Calculated properties

ZrO2-terminated barium zirconate (001)/Cu₃Au (111) interface | r²SCAN+rVV10 | equilibrium interfacial distance d0 2.26 angstrom
yttrium monosilicide (010)/tin (100) interface | r²SCAN+rVV10 | equilibrium interfacial distance d0 2.53 angstrom
barium fluoride (110)/titanium aluminide (101) interface | r²SCAN+rVV10 | equilibrium interfacial distance d0 2.11 angstrom
baddeleyite-type zirconia (1̄11)/CuAu (101) interface | r²SCAN+rVV10 | equilibrium interfacial distance d0 1.93 angstrom
zinc metatitanate (101̄4)/tin (100) interface | r²SCAN+rVV10 | equilibrium interfacial distance d0 2.13 angstrom
Ti-terminated lead titanate (100)/rhenium (0001) interface | r²SCAN+rVV10 | equilibrium interfacial distance d0 2.14 angstrom
Hf-terminated strontium hafnate (101)/platinum (001) interface | r²SCAN+rVV10 | equilibrium interfacial distance d0 2.16 angstrom
lanthanum oxide (0001)/thallium (0001) interface | r²SCAN+rVV10 | equilibrium interfacial distance d0 2.86 angstrom
yttrium orthoaluminate (100)/iridium (111) interface | r²SCAN+rVV10 | equilibrium interfacial distance d0 2.11 angstrom
SrO-terminated strontium titanate (001)/copper (001) interface | r²SCAN+rVV10 | equilibrium interfacial distance d0 2.37 angstrom
Ti(0001) on TiAl-ended Ti3AlN(111) (antiperovskite structure) | r²SCAN+rVV10 | equilibrium interfacial distance d0 2.31 angstrom
corundum-type gallium oxide (011̄2)/platinum (001) interface | r²SCAN+rVV10 | equilibrium interfacial distance d0 1.93 angstrom
lead tungstate (101)/iridium (111) interface | r²SCAN+rVV10 | equilibrium interfacial distance d0 2.22 angstrom
baddeleyite-type hafnium oxide (111)/gold (001) interface | r²SCAN+rVV10 | equilibrium interfacial distance d0 2.03 angstrom
lithium gallate (010)/copper (111) interface | r²SCAN+rVV10 | equilibrium interfacial distance d0 1.79 angstrom
Sc(0001) on CaF2(110) (fluorite structure) | r²SCAN+rVV10 | equilibrium interfacial distance d0 2.37 angstrom
tantalum disilicide (112̄1)/chromium (110) interface | r²SCAN+rVV10 | equilibrium interfacial distance d0 1.92 angstrom
Co(0001) on ZnAl2O4(001) (spinel structure) | r²SCAN+rVV10 | equilibrium interfacial distance d0 2.21 angstrom
Ag(111) on Li-ended LiAlO2(101) (γ-LiAlO2 structure) | r²SCAN+rVV10 | equilibrium interfacial distance d0 2.06 angstrom
hafnium silicate (101)/tin (100) interface | r²SCAN+rVV10 | equilibrium interfacial distance d0 2.69 angstrom
tetragonal zirconia-type hafnium oxide (001)/sodium (110) interface | r²SCAN+rVV10 | equilibrium interfacial distance d0 1.62 angstrom
Y-terminated yttrium diboride (112̄1)/bismuth (0001) interface | r²SCAN+rVV10 | equilibrium interfacial distance d0 1.43 angstrom
SrO-terminated strontium titanate (001)/gallium (010) interface | r²SCAN+rVV10 | equilibrium interfacial distance d0 2.54 angstrom
yttrium phosphate (100)/CuAu (101) interface | r²SCAN+rVV10 | equilibrium interfacial distance d0 2.07 angstrom